When the gas-phase dissociative electron attachment e⁻ + Ga(EtCp)Me2 → Ga(EtCp)Me⁻ (rearranged) + CH3 is calculated with ωB97M-V//ωB97X-D3(BJ) (remark: not checked against measurements), the thermochemical threshold E_th(0 K) is 1.46 eV.
When an In atom (bonded to 3 C, and to N of the surface) of intact adsorbed InMe3 on β-Si3N4(0001) with 6.0 NH2 and 6.0 NH per nm² (coverage 0.67 per nm²) is calculated with r²SCAN ΔSCF on r²SCAN+rVV10 geometries (remark: its lab check passed, but had no case like this; its calibration, in a metal, may not carry over), the In 3d5/2 binding energy (referenced to the vacuum level of the adsorbate-free surface, calibrated to one measured line) is 447.66 eV.